Computed values

## LiSrP [P-6m2], -2.4% biaxial strain in the (11-20) plane
PBEsol results
calculated direct gap E_g,dir: 0.994 eV